Computed values

Within DFT-PBEsol, HfY2MgO6 (space group P21/c, No. 14) is found to have a hole mass (harmonic mean over directions) of 1.172 m_e, a shear modulus (Hill average) of 79.26 GPa, a Young's modulus (Hill average) of 203.5 GPa, a Poisson's ratio (Hill average) of 0.284 and a longitudinal speed of sound in a polycrystal of 6.301 km/s.
Within RPA@r²SCAN, Sr2SnPbH12 (space group R-3) is found to have an energy of mixing from SrPbH6 and SrSnH6 in the R-3 structure of -0.373 meV/atom.
The (010) surface plane of GaY3Se2 (space group Immm, No. 71) (8.6 Å thin film) was studied in r²SCAN+rVV10, where its density of states within about 0.2 eV of the Fermi level equals 0.343 states/eV per atom.
Within MACE-MPA-0 (machine-learned potential), Ca3La4 (space group I4/mmm) is found to have a formation energy of 0.02 eV per atom.
A scandium substitutional on plutonium (next to 6 B, 2 Pu and 12 Rh) in Rh3Ir3Pu2B4 (space group P6/mmm, No. 191) (1/4 substitution) was studied in DFT-PBEsol, where its density of states within about 0.4 eV of the Fermi level equals 1.027 states/eV per atom, its spin polarisation near the Fermi level equals 63.89 %, its net spin moment of the cell equals 14.81 μB and its largest spin moment on one atom equals 4.730 μB.
Within DFT-HSE06, the (100) surface plane of PtRh8 (space group I4/mmm, No. 139) (8.1 Å thin film) is found to have a density of states within about 0.2 eV of the Fermi level of 0.871 states/eV per atom.
The (100) surface plane of Ga2Ni2Ca (space group I4/mmm, No. 139) (8.1 Å thin film) was studied in DFT-HSE06, where its density of states within about 0.2 eV of the Fermi level equals 0.401 states/eV per atom.
Cd6S5Te (space group C2, No. 5) was studied in Stillinger-Weber (force field) (remark: without LO-TO splitting), where its highest zone-center phonon frequency equals 374 cm⁻¹.